Crystal	Symmetry	Functional	Volume [Å³ per atom]
Ba4Ir5Cd	Pmmm	DFT-r2SCAN	25.5
Na4NiO4	P-421c	DFT-r2SCAN	12.7